Computed values

Calculations on hcp Ca [P63/mmc] with HSE06 (remark: not checked against measurements) yield a Fermi surface area summed over both spins of 21.2 Å⁻², a mean Fermi velocity of 6.49 ×10⁵ m/s and a density of states at the Fermi level of 1.02 states/(eV atom).
Calculations on an ordered monolayer of the thiol C8H18S (R-SH → RS* + H*, R = octyl, H* on a surface anion) on bare rutile TiO2(110) (areal density 3.49 nm⁻², 2-molecule supercell) with rev-vdW-DF2 (remark: not checked against measurements; sensitive to the slab's thickness; protons moved, so the layer isn't quite the equation's product) yield a reaction energy per molecule (from the uncoated surface and the gas, negative if favourable) of -1.41 eV and a reaction energy per area (from the uncoated surface and the gas, negative if favourable) of -4.9 eV/nm².
Calculations on an isolated pair of neutral V and Cs atoms (lowest electronic state found, spin-unrestricted) with scalar-relativistic r2SCAN yield a net number of unpaired spins (1.3 Å apart) of 4, a net number of unpaired spins (1.4 Å apart) of 4, a net number of unpaired spins (1.5 Å apart) of 4, a net number of unpaired spins (1.6 Å apart) of 4, a net number of unpaired spins (1.8 Å apart) of 4 and a net number of unpaired spins (2 Å apart) of 6.
Calculations on an O atom (bonded to 2 In and 1 Ga; 3.95 Å from the defect) at interstitial H (charge -1; as a hydroxyl; nearest metals Ga at 2.5 Å, In at 2.6 Å, Ga at 2.6 Å, In at 2.8 Å and Ga at 2.9 Å) in amorphous In-Ga oxide (In:Ga = 1:2) with HSE06 on r2SCAN geometries (remark: such values missed their lab check; a learned potential made the glass; metals trap two of the electrons, and in HSE06 such forms are almost never as stable as charge +1; includes a lasting rearrangement of the glass) yield a quadrupole coupling C_Q of ¹⁷O of 2.69 MHz.
With rev-vdW-DF2, we obtain for Ir(cyclo[CH2CHCHCHCHCH])(EtCp) adsorbed on Ir(211) (remark: this method missed its lab check) a formation energy (against Ir(s), CH4(g) and H2(g)) of 8.69 eV.
With optB88-vdW//rev-vdW-DF2, we obtain for adsorbed C2 on silicon-terminated MoSi2(10-11) (hexagonal polymorph) (remark: the same calculation in rev-vdW-DF2 missed its lab check) a formation energy (against CH4(g) and H2(g)) of 3.72 eV.
Calculations on Mo(110) with one in four surface atoms substituted by Mg with r2SCAN+rVV10 (remark: the added element's arrangement is assumed) yield a work function of 4.5 eV.
With LAK + Landauer transport, we obtain for the hcp Ru(0001)/FeB-type HfSi(010) interface (stack order bottom → top, 12:2 coincidence-lattice match, strained by at most 1.7%, twist angle 1° between consecutive crystals' close-packed rows) (remark: the same calculation in r2SCAN missed its lab check on sharp joins of pure metals; an idealized interface; may not be converged) a specific resistance of 5.27 fΩ m², a mean electron reflection probability (incident from the lower Ru) of 92.5 %, a mean electron reflection probability (incident from the upper HfSi) of 44.0 % and a Landauer conductance per area of 0.1294 ×10¹⁵ S/m².
With r2SCAN, we obtain for Ca-substituted m-phase ZrO2 (P21/c) with a Ca cation fraction of 3.12% and a compensating O-vacancy fraction of 1.56% (lattice-matched to the polar phase's (001) plane under 0% biaxial strain, own minimum-energy orientation, cation disorder from a single Zr31CaO63 SQS) (remark: not checked against measurements) a shortest edge of the pseudocubic cell of 5.076 Å, a middle edge of the pseudocubic cell of 5.288 Å and a longest edge of the pseudocubic cell of 5.326 Å.
Calculations on Ca on In's site in bixbyite In2O3 [Ia-3] (charge +1, spin 1, on the In site with 6 O at a mean 2.18 Å, about Ci symmetry, nucleus: O with 4 In at 2.12 to 2.25 Å, 2.73 Å from the atom with the most spin, mean of 2 alike) with HSE06 (remark: a lower, rearranged state exists) yield an isotropic ¹⁷O hyperfine coupling a of -3.47 MHz, an axial ¹⁷O hyperfine coupling b (A∥ = a + 2b) of -7.39 MHz, a quadrupole coupling eQVzz/h of ¹⁷O of -2.52 MHz, a field-gradient asymmetry η of 0.21, a net spin on the atom (in its Voronoi cell) of 0.083 electrons and a net s spin on the atom (in its PAW sphere) of 0.002 electrons.
Calculations on Y replacing Ge in GeSi3 [P-4m2] (atomically ordered alloy) with HSE06 (remark: may be too deep; this method missed its lab check) yield a transition level above valence band (0/-1) of 0.28 eV and a transition level below conduction band (0/-1) of 0.64 eV.
Calculations on HCN on Si-terminated HfSi(210) (b < c < a setting) with rev-vdW-DF2 yield a zero-point energy change on adsorption of 0.05 eV, a net Bader charge on the adsorbate of -2.09 e, a work function change on adsorption (one adsorbate per 1.07 nm²) of -0.11 eV and a highest harmonic wavenumber of the adsorbate of 2954 cm-1.
With scalar-relativistic MP2, we obtain for a neutral N atom interacting with a neutral Mo atom in vacuum (CM-frame energies, classical scattering off the repulsive wall of the lowest electronic state found) (remark: not checked against measurements) a momentum-transfer cross section (at 100 eV) of 2.43 Å², a momentum-transfer cross section (at 300 eV) of 1.52 Å² and a momentum-transfer cross section (at 1000 eV) of 0.741 Å².
With r2SCAN (VASP), we obtain for substitutional Fe on the In site at the (111) intrinsic stacking fault in InP [F-43m] (net charge 0 e) (remark: not checked against measurements) a segregation energy (on the site nearest the fault plane, negative if bound) of 0.003 eV, a segregation energy (on the lowest site near the fault, negative if bound) of -0.003 eV and a change in the fault energy per 1% of sites (of the In sites, estimated for a dilute random solution) of -0.3 mJ/m².
Calculations on methylsilane adsorbed on a-Si3N4 slab terminated by NH2 (4.3 nm⁻²) and NH (4.3 nm⁻²) (1.16 nm² supercell) with transition-state theory on HSE06-D3(BJ)//r2SCAN+rVV10 (remark: not checked against measurements; one patch of a glass that a learned potential made; the slab has a lower form) yield a Arrhenius activation energy of molecular desorption (250 °C) of 0.41 eV, a log10 of the rate constant of molecular desorption in s⁻¹ (150 °C) of 10.9, a log10 of the rate constant of molecular desorption in s⁻¹ (250 °C) of 11.9, a log10 of the rate constant of molecular desorption in s⁻¹ (350 °C) of 12.5 and a log10 of the rate constant of molecular desorption in s⁻¹ (450 °C) of 12.9.
With r2SCAN+rVV10, we obtain for the reaction Si-Si + H2O → Si-OH + H-Si of one molecule with one Si-Si bond in a-SiC:H with 42 at.% H (modeled as Si40C44H60) (at one 2.39 Å bond picked for a low transition state, with the attacked Si bonded to 2 C and 2 Si, and the leaving Si to 1 H, 2 C and 1 Si at angles of 98°, 116° and 116° to the bond, at the transition state) (remark: the glass is a bond-switching model) an imaginary wavenumber with the rest of the glass held still of 347 cm-1, a distance from the attacked Si to the leaving Si of 2.96 Å, a distance from the attacked Si to the molecule's O of 1.89 Å, a distance from the molecule's O to the transferred H of 1.06 Å and a distance from the leaving Si to the transferred H of 2.06 Å.
With ωB97M-V//ωB97X-D3(BJ), we obtain for the gas-phase dissociation InCl(OMe)⁻ → In(OMe) + Cl⁻ (remark: not checked against measurements) a dissociation energy at 0 K of 1.41 eV.
With PBEsol on r2SCAN geometries, we obtain for an extra Sr atom in amorphous Al2O3 (charge +2, Fermi level at mid-gap, mean over cells' lowest sites) (remark: not checked against measurements; a learned potential made the glass) a solution energy (against bulk Sr) of -2.97 eV and a solution energy (against a free Sr atom) of -4.78 eV.
With r2SCAN+rVV10, we obtain for the reaction MoCl5 → MoCl4* + Cl* (dissociative adsorption) on monolayer h-BN (1.35 nm² supercell) a highest occupied level of the slab (before the step, relative to vacuum) of -6.42 eV and a lowest unoccupied level of the slab (before the step, relative to vacuum) of -0.82 eV.
Calculations on an O atom (bonded to 3 In and 1 Ga; 2.69 Å from the defect) at an O vacancy holding two H (charge 0; as two H on metals; the missing O was bonded to 2 In, 1 Ga and 1 Zn; nearest metals Ga at 2.2 Å, Zn at 2.2 Å, In at 2.2 Å, In at 2.3 Å and In at 3.6 Å) in amorphous phase of In-Ga-Zn-O with 10:1:1 cation stoichiometry with LAK on r2SCAN geometries (remark: such values missed their lab check; a learned potential made the glass) yield a quadrupole coupling C_Q of ¹⁷O of 2.61 MHz.
Calculations on the gas-phase dissociative ionization e⁻ + SiMe(OH)2 → Si(OH)2⁺ + CH3 + 2 e⁻ with PBE0-D3(BJ)//ωB97X-D3(BJ) (remark: not checked against measurements) yield a thermochemical threshold energy at 0 K of 10.80 eV.
Calculations on AlH2(CH2CHCH2) on the Al/Ir-terminated (110) surface of IrAl with rev-vdW-DF2 (remark: this method missed its lab check; a bond is so stretched that an adsorbate may be little more than its pieces) yield an adsorption energy (negative if bound) of -3.72 eV and a formation energy (against Al(s), CH4(g) and H2(g)) of 0.37 eV.
Calculations on dissociative ionization of gas-phase MgBr2 by electron impact to give MgBr⁺ + Br + 2e⁻ with CCSD(T)//ωB97X-D3(BJ) (remark: not checked against measurements) yield a thermochemical threshold energy at 0 K of 11.71 eV.
Calculations on the gas-phase ion-pair formation e⁻ + SnMeCl3 → SnCl3⁻ + CH3⁺ + e⁻ with r2SCAN-D4//ωB97X-D3(BJ) (remark: not checked against measurements) yield a thermochemical threshold energy at 0 K of 8.78 eV.
With LAK, we obtain for La2Al3Ge4 [Cmce] (r2SCAN-optimized geometry with lattice parameters a < c < b) a mean Fermi velocity of 6.31 ×10⁵ m/s.
With r2SCAN-D4//ωB97X-D3(BJ), we obtain for the gas-phase dissociative electron attachment e⁻ + Sn(iPr) → Sn⁻ + iPr (remark: not checked against measurements) a thermochemical threshold energy at 0 K of 0.31 eV.
With B2GP-PLYP-D3(BJ)//ωB97X-D3(BJ), we obtain for the gas-phase dissociative ionization e⁻ + SiMe(NMe2)3 → SiMe(NMe2)2⁺ + NMe2 + 2 e⁻ (remark: not checked against measurements) a thermochemical threshold energy at 0 K of 9.21 eV.
With HSE06+rVV10 on r2SCAN+rVV10 geometries, we obtain for one W atom on free-standing monolayer h-BN with a single B vacancy, at 6% biaxial tension (remark: the same calculation in r2SCAN+rVV10 missed its lab check) a binding energy (at its deepest site, against the free atom, positive if bound) of 11.15 eV, an energy relative to the free atom (at the transition state for passing through) of -10.88 eV, an energy relative to an adatom on the pristine sheet (at its deepest site) of -10.70 eV and an energy relative to an adatom on the pristine sheet (at the transition state for passing through) of -10.42 eV.
With LAK on r2SCAN geometries, we obtain for an H atom (neighbours Zn at 1.77 Å (which has 4 O), In at 2.38 Å (5 O); nearest O at 2.29 and 2.43 Å) with the most spin in its sphere at interstitial H (charge 0; as H on metal; nearest metals Zn at 1.8 Å, In at 2.4 Å, Zn at 2.6 Å, In at 2.7 Å and Zn at 2.8 Å) in InGaZnO4 in a low-density amorphous state at 5.24 g/cm³ (remark: a learned potential made the glass; the structure isn't a minimum in HSE06; this form is never the stable one in HSE06) a net s spin on the atom (in its PAW sphere) of 0.211 electrons.
Calculations on the gas-phase dissociative ionization e⁻ + Ir(OMe)2 → Ir(OMe)⁺ + OCH3 + 2 e⁻ with CCSD(T)//ωB97X-D3(BJ) (remark: not checked against measurements; a ground state's spin is unsure) yield a thermochemical threshold energy at 0 K of 12.07 eV.
With scalar-relativistic Hartree-Fock, we obtain for an isolated pair of neutral Se and Rb atoms (lowest electronic state found, relative to the separate atoms) (remark: not checked against measurements) an interaction energy (1.3 Å apart) of 53.83 eV, an interaction energy (1.4 Å apart) of 37.15 eV, an interaction energy (1.5 Å apart) of 26.01 eV, an interaction energy (1.6 Å apart) of 18.55 eV, an interaction energy (1.8 Å apart) of 9.700 eV and an interaction energy (2 Å apart) of 4.504 eV.
Calculations on the reaction HCl + Si(OH)3(N(SiH3)2) → SiCl(OH)3 + SiH3(NHSiH3) in aqueous solution (undissociated solutes at 1 mol L⁻¹ in pure water, no explicit solvent molecules) with PBE0-D3(BJ)/SMD//B3LYP-D4 (remark: checked against only a few measurements) yield a Gibbs energy of reaction at 25 °C of -32.6 kJ/mol.